Computed values

With HSE06 on r2SCAN geometries, we obtain for an In atom (bonded to 5 O at 2.08 to 2.19 Å) (the higher in coupling of 2 such) in non-crystalline In–Ga–Zn oxide with [In]:[Ga]:[Zn] = 5:1:6 (undefected host, quenched structure no. 6) (remark: such values missed their lab check, which had only other elements; a learned potential made the glass) a ¹¹⁵In nuclear quadrupole coupling constant (C_Q) of 185 MHz.
With r²SCAN, we obtain for interstitial Pd in amorphous Si<sub>3</sub>N<sub>4</sub> (in charge state +2, E<sub>F</sub> = (E<sub>VBM</sub> + E<sub>CBM</sub>)/2, averaged over the most favourable site per cell) (remark: not checked against measurements; a learned potential made the glass; the guest binds to a flaw of the glass in some cells; the glass settled further in some cells) an incorporation energy with respect to bulk Pd of 3.49 eV and a solution energy relative to a free palladium atom of -0.61 eV.
Calculations on a Ga atom (bonded to 5 O; to 6 O without the defect; 2.22 Å from the defect) at an O vacancy with one H 3.9 Å away (charge -1; as H on metal; the missing O was bonded to 2 Ga and 1 Zn; the metals nearest to the vacant site are Zn at 1.2 Å, Ga at 1.8 Å, Ga at 2.2 Å, Zn at 3.1 Å and Zn at 3.6 Å) in amorphous In-Ga-Zn oxide (In:Ga:Zn = 1:3:2) with HSE06 on r2SCAN geometries (remark: such values missed their lab check; a learned potential made the glass; metals trap two of the electrons, and in HSE06 such forms are almost never as stable as charge +1; includes a lasting rearrangement of the glass) yield a ⁷¹Ga quadrupole coupling constant (C_Q) of -11.5 MHz.
With rev-vdW-DF2, we obtain for diffusive transport of aluminum in the bulk of copper (remark: the same calculation in r2SCAN missed its lab check) an E<sub>m</sub> of the substitutional Al–Cu vacancy pair of 0.70 eV.
With r2SCAN+rVV10, we obtain for a single adatom of Fe at a step of type A (square microfacet) on Hf(0001) (remark: functionals disagree on its spin; the slab's magnetism may be an artefact) an adatom energy at the step bottom relative to the terrace of -0.830 eV.
With rev-vdW-DF2 with HSE06 band edges, we obtain for Mn on B's site in BN (space group F-43m) (with the pure elements as reservoirs) (remark: not checked against measurements) a formation energy with the Fermi level at midgap of 6.67 eV and a preferred defect charge q with the electron chemical potential at mid-gap of 0.00 e.
With PBEsol, we obtain for a single Cu adatom on Rh(111) with a quarter monolayer of O (remark: the same calculation in r2SCAN+rVV10 missed its lab check on metal adatoms; the added element's arrangement is assumed) an E<sub>ads</sub> (vs. isolated atom, negative = bound) of -3.217 eV.
With RPBE-D3//r2SCAN+rVV10, we obtain for C<sub>2</sub>H<sub>6</sub> on fluorinated TiO<sub>2</sub>(101) (anatase) carrying 5.2 terminal F and 5.2 bridging F per square nanometre (coverage 0.86 × 10¹⁴ cm⁻², molecular state) (remark: not checked against measurements) an adsorption energy, negative when adsorption is favourable of -0.22 eV.
With PBEsol, we obtain for the band of the bend of OH bonded to Si (mixed with the motion of the slab's own bonds; Si-O stretch of OH bonded to Si; the lower in wavenumber of 2 such; 2 modes per cell) at the reacting site before the step O-HfCl3* + HCOOH → O-HfCl2(O2CH)* + HCl (earlier: HfCl4 binds at O-H and loses Cl as HCl) on Q³ α-cristobalite SiO<sub>2</sub>(101) surface (4.9 SiOH nm⁻²) (1.6 nm² surface cell) (remark: not checked against measurements; less sure, as it couples to atoms that were held) an absolute IR intensity A per cell (E-field perpendicular to the surface) of 110 km/mol.
With HSE06, we obtain for Be<sub>Si</sub>-N<sub>C</sub> in 4H-silicon carbide (4H polytype, charge 0, spin 1/2, on the hexagonal site of C and the hexagonal site of Si, about Cs symmetry, nucleus: Be with 2 C at 1.81 to 1.82 Å and 1 N at 1.89 Å, part of the defect, 2.22 Å from the atom with the most spin) a smallest-magnitude principal ⁹Be hyperfine value of 0.79 MHz, an intermediate-magnitude principal ⁹Be hyperfine value of 5.68 MHz and a ⁹Be hyperfine tensor principal value of greatest absolute size of 5.88 MHz.
With LAK on r2SCAN geometries, we obtain for an O atom (bonded to 3 In and 1 Ga; to 4 In without the defect; 3.84 Å from the defect) at an O vacancy with one H 2.5 Å away (charge -1; as H on metal; the missing O was bonded to 4 In; the metals nearest to the vacant site are In at 1.9 Å, In at 2.0 Å, In at 2.5 Å, In at 2.7 Å and Ga at 3.6 Å) in a-InGaZnO<sub>4</sub> (low density, 5.53 g/cc) (remark: such values missed their lab check; a learned potential made the glass; metals trap two of the electrons, and in HSE06 such forms are almost never as stable as charge +1; includes a lasting rearrangement of the glass) a ¹⁷O C_Q of 2.15 MHz.
Calculations on Va<sub>As</sub>-H<sub>i</sub> in ZB gallium arsenide (net magnetization 1 μB (q = +1), 0 μB (q = 0)) with HSE06 (remark: one charge is never the lowest (negative U); from an extrapolated curve; such values missed their lab check) yield a relaxation energy in charge state +1, from the equilibrium geometry of charge state 0 of 0.66 eV.
With LDA, we obtain for a (110) superlattice of perovskite SrTiO3 and SrZrO3 (2 and 2 cation planes in turn, stress-free, space group Pc, pseudocubic axes a ≤ b) (remark: not checked against measurements) a unit-cell dimension a of 3.952 angstrom, a unit-cell edge length b of 3.952 angstrom, a length of lattice vector c of 3.993 angstrom, a V/Z of 62.36 Å3, an average bond angle at the anions bridging octahedra of 160.0 deg and a maximum absolute deviation of the lattice angles α, β, γ from 90° of 0.1 deg.
Calculations on an O atom (bonded to 1 Ga and 2 Zn at 1.80 to 1.90 Å) in amorphous Ga-Zn oxide (Ga:Zn = 1:5) (defect-free, quenched sample 3) with r²SCAN (remark: such values missed their lab check; a learned potential made the glass) yield a ¹⁷O C_Q of 4.52 MHz and an electric field gradient asymmetry parameter of 0.21.
Calculations on the reaction Cu(hfac)(vtms)(g) + 2 Al(CH3)3(g) → CuAl2(s) + vtms(g) + 11/16 CF2CCHCCF(g) + 63/16 CH3F(g) + 2 CO(g) + 13/8 CH4(g) (hfac: hexafluoroacetylacetonate, vtms: vinyltrimethylsilane, SiC5H12) with CCSD(T) with measured sublimation enthalpies and rev-vdW-DF2's formation energy of the solid yield a reaction enthalpy ΔH at T = 298 K of 4.12 eV.
With PBE0-D3(BJ)//ωB97X-D3(BJ), we obtain for the gas-phase addition Mo((CH3)3CN)2Cl2 + CH3OH → Mo((CH3)3CNH)((CH3)3CN)(CH3O)Cl2 (remark: not checked against measurements) an enthalpic barrier at 298 K from infinitely separated reactants along the singlet reaction path of 34.3 kJ/mol.